Task: estimate the transition-state theory on rev-vdW-DF2//r2SCAN+rVV10 result for the reaction O-H* + HfCp2Me2 → O-Hf(C5H5)2Me* + CH4 (HfCp2Me2 = bis(cyclopentadienyl)dimethylhafnium) at a full inhibitor layer of acetylacetone (enol) (bound by Hacac + OH* → C5H7O2* + H2O; 3.3 per nm²), less one molecule per cell, on a-HfO2 slab with 6.7 surface OH per nm² (in-plane cell area 1.19 nm², pressure of the gas 10 Pa) (remark: not checked against measurements; a higher saddle may lie on the way; a spectator ligand has slipped on or left its metal; an unconfirmed saddle; one patch of a glass that a learned potential made; with estimated vibrations).
Answer: log10 of the surface reaction rate constant relative to the adsorbed state, k in s⁻¹, T = 250 °C -14.1